Computed values

As1 K1 S2 [P-3m1]; revPBE0; calculated band gap 2.05 eV
CdSn4SeTe4 [I4mm]; DFT-PBEsol; calculated band gap 0.00 eV